We ran r2SCAN+rVV10 on WMo2S3Se3 in Cm and found that its orientationally averaged effective hole mass (harmonic average) is 0.692 m_0.

We ran rev-vdW-DF2 on monoclinic Be$_{2}$Br$_{3}$Cl in Cm, monoclinic and found that its orientationally averaged effective hole mass (harmonic average) is 2.968 m_0, its Voigt–Reuss–Hill shear modulus is 7.37 GPa, its isotropic Young's modulus in the Voigt–Reuss–Hill (VRH) scheme is 18.40 GPa, its Γ-point frequency of the computational cell's topmost phonon branch is 613.3 cm^-1, its ΔE$_{mix}$ vs. Ibam BeBr$_{2}$ and Ibam BeCl$_{2}$ is 2.809 meV atom⁻¹ and its ν$_{H}$ is 0.249.

When AlInGaPSb2 in C2221 is calculated with r2SCAN, the orientationally averaged effective hole mass (harmonic average) is 0.139 m_0, the Γ-point frequency of the computational cell's topmost phonon branch is 375.6 cm^-1 and the ΔE$_{mix}$ vs. I-4m2 In$_{2}$GaPSb$_{2}$ and I-4m2 Al$_{2}$GaPSb$_{2}$ is -3.547 meV atom⁻¹.

When tetragonal Sr$_{2}$CaMgF$_{8}$ (strontium calcium magnesium fluoride) in I4/mmm, tetragonal is calculated with PBE, the orientationally averaged effective hole mass (harmonic average) is 2.286 m_0.

We ran PBEsol on monoclinic AlGa$_{4}$As$_{3}$PSb in Cm, monoclinic and found that its orientationally averaged effective hole mass (harmonic average) is 0.274 m_0 and its ΔE$_{mix}$ vs. Cm Ga$_{4}$AlAs$_{4}$Sb and Cm Ga$_{4}$AlP$_{4}$Sb is -1.437 meV atom⁻¹.

We ran rSCAN on CuInHfO4 in Imma and found that its orientationally averaged effective hole mass (harmonic average) is 2.069 m_0.

When rhombohedral TiRuO$_{3}$ (titanium ruthenium oxide) in R3c, rhombohedral is calculated with rev-vdW-DF2+U, the orientationally averaged effective hole mass (harmonic average) is 1.186 m_0.

We ran PBE+D3(BJ) on triclinic vanadium(V) oxide arsenate in P-1, triclinic (remark: doubtful) and found that its orientationally averaged effective hole mass (harmonic average) is 7.518 m_0.

We ran r2SCAN on triclinic Cd$_{2}$MgZn$_{3}$O$_{6}$ (cadmium magnesium zinc oxide) in P1, triclinic and found that its orientationally averaged effective hole mass (harmonic average) is 0.603 m_0 and its ΔE$_{mix}$ vs. R3 CdZn$_{2}$O$_{3}$ and R3 CdMg$_{2}$O$_{3}$ is -0.821 meV atom⁻¹.

When tetragonal BaSrTiO$_{4}$ (barium strontium titanium oxide) in I4mm, tetragonal is calculated with PBEsol (remark: doubtful), the orientationally averaged effective hole mass (harmonic average) is 1.735 m_0.

We ran PBEsol on cubic Na$_{3}$AuO (sodium gold oxide) in Pm-3m, cubic and found that its orientationally averaged effective hole mass (harmonic average) is 0.611 m_0.

We ran LAK on hexagonal SrBaH$_{3}$NSe$_{6}$ in P-62c, hexagonal (remark: doubtful: the gap is so narrow that the bands may be inverted) and found that its orientationally averaged effective hole mass (harmonic average) is 0.978 m_0.

When an ultrathin sheet of 24H-cadmium diiodide (1 monolayer) is calculated with r2SCAN+D3(BJ), the orientationally averaged effective hole mass (harmonic average) is 0.762 m_0.

When an ultrathin sheet of rhombohedral dibismuth tritelluride in R-3m, rhombohedral (1 monolayer) is calculated with LDA, the orientationally averaged effective hole mass (harmonic average) is 0.510 m_0.

We ran WC on an ultrathin sheet of rhombohedral WSSe in R3m, rhombohedral (3 layers thick) and found that its orientationally averaged effective hole mass (harmonic average) is 0.839 m_0.

When a sheet of 1T-HfSe2 in P-3m1 (3 layers) is calculated with PBEsol, the orientationally averaged effective hole mass (harmonic average) is 0.175 m_0.

We ran rev-vdW-DF2 on an ultrathin sheet of monoclinic PdPtSe$_{2}$S$_{2}$ in Pc, monoclinic (2 layers thick) and found that its orientationally averaged effective hole mass (harmonic average) is 1.168 m_0.

When HgZn3Te3Se in Cm is calculated with revPBE, the orientationally averaged effective hole mass (harmonic average) is 0.158 m_0.

We ran LAK on In4SnGeSi2O14 in Cm (remark: doubtful) and found that its orientationally averaged effective hole mass (harmonic average) is 2.463 m_0.

When an ultrathin sheet of monoclinic In$_{4}$Se$_{3}$S in C2/m, monoclinic (1 monolayer) is calculated with r2SCAN+D3(BJ) (remark: doubtful), the orientationally averaged effective hole mass (harmonic average) is 4.039 m_0.

We ran PBE on ZrSnSi2O8 in Cm (remark: doubtful) and found that its orientationally averaged effective hole mass (harmonic average) is 2.916 m_0.

We ran PBE on cubic Cd$_{8}$Te$_{6}$SeS in F-43m, cubic and found that its orientationally averaged effective hole mass (harmonic average) is 0.128 m_0 and its ΔE$_{mix}$ vs. P-43m Cd$_{4}$Te$_{3}$Se and P-43m Cd$_{4}$Te$_{3}$S is 0.669 meV atom⁻¹.

We ran PBE on Li2CdGeO4 in C2221 (remark: doubtful) and found that its orientationally averaged effective hole mass (harmonic average) is 2.886 m_0.

We ran r2SCAN+D3(BJ) on Bi3SbSeTe5 in Cm and found that its orientationally averaged effective hole mass (harmonic average) is 0.077 m_0.

When tetragonal InAgCs$_{2}$Br$_{2}$Cl$_{4}$ in I4/mmm, tetragonal is calculated with PBEsol, the orientationally averaged effective hole mass (harmonic average) is 0.516 m_0, the Voigt–Reuss–Hill shear modulus is 11.59 GPa, the isotropic Young's modulus in the Voigt–Reuss–Hill (VRH) scheme is 30.86 GPa, the Γ-point frequency of the computational cell's topmost phonon branch is 243.9 cm^-1, the ν$_{H}$ is 0.331 and the longitudinal wave velocity of the polycrystalline aggregate is 3.214 km/s.

When monoclinic GeSn$_{5}$N$_{8}$ in Pm, monoclinic is calculated with GLLB-SC (remark: doubtful), the orientationally averaged effective hole mass (harmonic average) is 2.435 m_0.

We ran PBE on Ga3Al2As3P2 in Cm and found that its orientationally averaged effective hole mass (harmonic average) is 0.174 m_0 and its ΔE$_{mix}$ vs. Cm Ga$_{3}$Al$_{2}$P$_{5}$ and Cm Ga$_{3}$Al$_{2}$As$_{5}$ is 10.13 meV atom⁻¹.

When orthorhombic Ga$_{2}$Tl$_{2}$Te$_{3}$Se in Fmm2, orthorhombic is calculated with PW91 (remark: doubtful: the gap is so narrow that the bands may be inverted), the orientationally averaged effective hole mass (harmonic average) is 0.362 m_0.

We ran LDA on Cd3Br4Cl2 in P-1 (remark: doubtful) and found that its orientationally averaged effective hole mass (harmonic average) is 1.179 m_0.

We ran LDA on tetragonal AlSiGeTaO$_{8}$ in I-4m2, tetragonal (remark: doubtful) and found that its orientationally averaged effective hole mass (harmonic average) is 1.396 m_0.

When monoclinic Sc$_{4}$AlN$_{5}$ (scandium aluminum nitride) in C2/m, monoclinic is calculated with r2SCAN, the orientationally averaged effective hole mass (harmonic average) is 0.403 m_0.

When SnPtS4 in C2/m is calculated with rev-vdW-DF2 (remark: doubtful), the orientationally averaged effective hole mass (harmonic average) is 0.636 m_0.